Computed values

Q: What does DFT-r2SCAN give for a substitutional Mo impurity in Si (total magnetization (μB): 2 for q = 0, 1 for q = -1) (remark: one charge would lose its carrier to a band; such barriers missed their lab check, and real ones can be far lower)?
A: The electron capture barrier E_b (classical, CCD, initial charge state q = 0) is 0.06 eV and the nonradiative electron capture barrier in the Marcus approximation, charge state 0 before capture is 0.06 eV.

Q: What does DFT-r2SCAN give for interstitial N in baddeleyite-type HfO2 (total magnetization (μB): 1 for q = 0, 0 for q = -1) (remark: such barriers missed their lab check, and real ones can be far lower)?
A: The electron capture barrier E_b (classical, CCD, initial charge state q = 0) is 0.30 eV and the nonradiative electron capture barrier in the Marcus approximation, charge state 0 before capture is 0.24 eV.

Task: estimate the HISS result for Ca on Ga's site in wurtzite GaN [P63mc] (net spin 1 μB at charge 0 and 0 μB at charge -1) (remark: such barriers missed their lab check, and real ones can be far lower).
Answer: electron capture barrier E_b (classical, CCD, initial charge state q = 0) 2.01 eV, nonradiative electron capture barrier in the Marcus approximation, charge state 0 before capture 2.13 eV and non-radiative hole-capture barrier by Marcus theory, starting from charge state -1 0.01 eV

Q: What does DFT-r2SCAN give for Pt substituting for Si in zinc-blende Si0.5Ge0.5 (chemically ordered alloy, total spin moment of 2 μ_B in the 0 charge state and 1 μ_B in the -1 charge state) (remark: the same atoms are lower as another defect; the spin is unsure; a lower electronic state was found; the carrier changes its orbital on the way; from an extrapolated curve; such barriers missed their lab check, and real ones can be far lower)?
A: The electron capture barrier E_b (classical, CCD, initial charge state q = 0) is 0.02 eV and the classical barrier for hole capture at charge state -1 (configuration-coordinate diagram) is 0.28 eV.

Task: estimate the DFT-r2SCAN result for N substituting for O in ZnO (total magnetization (μB): 2 for q = +3, 1 for q = +2) (remark: one charge is never the lowest (negative U); one charge would lose its carrier to a band; from an extrapolated curve; such barriers missed their lab check, and real ones can be far lower).
Answer: electron capture barrier E_b (classical, CCD, initial charge state q = +3) 0.02 eV, nonradiative electron capture barrier in the Marcus approximation, charge state +3 before capture 0.04 eV and non-radiative hole-capture barrier by Marcus theory, starting from charge state +2 0.30 eV

Task: estimate the DFT-r2SCAN result for Sn on In's site next to a vacancy of O in InGaZnO4 [P2/m] (with its cations ordered, on the In site with 6 O neighbours at a mean 2.19 Å and the O site with 1 Ga + 3 In neighbours at a mean 2.15 Å, net spin 0 μB at charge +3 and 1 μB at charge +2, in a metastable form at charge +2) (remark: one charge is never the lowest (negative U); the pair isn't bound at some charges; one vibration describes it poorly; from an extrapolated curve; such barriers missed their lab check, and real ones can be far lower).
Answer: electron capture barrier E_b (classical, CCD, initial charge state q = +3) 0.10 eV, nonradiative electron capture barrier in the Marcus approximation, charge state +3 before capture 0.06 eV and non-radiative hole-capture barrier by Marcus theory, starting from charge state +2 0.08 eV

Task: estimate the DFT-HSE06 result for Ru on Zr's site in monoclinic ZrO2 [P21/c] (net spin 1 μB at charge -3 and 0 μB at charge -4, in a metastable form at charge -4) (remark: one charge is never the lowest (negative U); it has rearranged away from the named sites; such barriers missed their lab check, and real ones can be far lower).
Answer: electron capture barrier E_b (classical, CCD, initial charge state q = -3) 0.12 eV and nonradiative electron capture barrier in the Marcus approximation, charge state -3 before capture 0.10 eV

Q: What does DFT-r2SCAN give for Sb substituting for N in β-Si3N4 (N site, CN = 3 (Si), d_avg = 1.74 Å, M = 0 μB (q = +2), 1 μB (q = +1), metastable at q = +2) (remark: it has rearranged away from the named sites; one charge is never the lowest (negative U); from an extrapolated curve; such barriers missed their lab check, and real ones can be far lower)?
A: The electron capture barrier E_b (classical, CCD, initial charge state q = +2) is 2.44 eV.

Task: estimate the DD-r2SCAN result for interstitial Cu in alpha-quartz SiO2 [P3221] (net spin 0 μB at charge +1 and 1 μB at charge 0) (remark: one charge is never the lowest (negative U); one vibration describes it poorly; from an extrapolated curve; such barriers missed their lab check, and real ones can be far lower).
Answer: electron capture barrier E_b (classical, CCD, initial charge state q = +1) 0.04 eV and nonradiative electron capture barrier in the Marcus approximation, charge state +1 before capture 0.01 eV

Task: estimate the DD-r2SCAN result for Os substituting for Si in 4H-SiC [P63mc] (Si site with quasi-cubic stacking, spin magnetic moments of 1 μB in the +1 charge state and 0 μB in the 0 charge state, with the 0 state in a metastable atomic configuration) (remark: from an extrapolated curve; such barriers missed their lab check, and real ones can be far lower).
Answer: classical barrier for hole capture at charge state 0 (configuration-coordinate diagram) 1.07 eV

Task: estimate the HISS result for interstitial vanadium in Ge (total magnetization (μB): 3 for q = +2, 4 for q = +1) (remark: such barriers missed their lab check, and real ones can be far lower).
Answer: classical barrier for hole capture at charge state +1 (configuration-coordinate diagram) 2.42 eV

Task: estimate the DFT-HSE06 result for Pd on Al's site in α-Al2O3 [R-3c] (net spin 2 μB at charge -1 and 1 μB at charge -2) (remark: from an extrapolated curve; such barriers missed their lab check, and real ones can be far lower).
Answer: electron capture barrier E_b (classical, CCD, initial charge state q = -1) 0.14 eV

Q: What does DD-r2SCAN give for Si on Ga's site next to a vacancy of As in zinc-blende GaAs [F-43m] (net spin 1 μB at charge +1 and 0 μB at charge 0) (remark: one charge is never the lowest (negative U); from an extrapolated curve; such barriers missed their lab check, and real ones can be far lower)?
A: The electron capture barrier E_b (classical, CCD, initial charge state q = +1) is 0.29 eV and the classical barrier for hole capture at charge state 0 (configuration-coordinate diagram) is 0.01 eV.

Task: estimate the DD-r2SCAN result for an O monovacancy adjacent to an O monovacancy in beta-Ga2O3 [C2/m] (at O sites with 3 Ga neighbors (average 1.91 Å) and 3 Ga neighbors (average 1.87 Å), spin moment 0 μB in the +2 charge state and 1 μB in the +1 charge state) (remark: one charge is never the lowest (negative U); the host also self-traps holes; such barriers missed their lab check, and real ones can be far lower).
Answer: classical barrier for hole capture at charge state +1 (configuration-coordinate diagram) 2.12 eV

Q: What does DD-r2SCAN give for Al substituting for Si in hafnon (HfSiO4) (total magnetization (μB): 2 for q = +1, 1 for q = 0) (remark: the same atoms are lower as another defect; the carrier changes its orbital on the way; from an extrapolated curve; such barriers missed their lab check, and real ones can be far lower)?
A: The classical barrier for hole capture at charge state 0 (configuration-coordinate diagram) is 0.02 eV and the non-radiative hole-capture barrier by Marcus theory, starting from charge state 0 is 0.02 eV.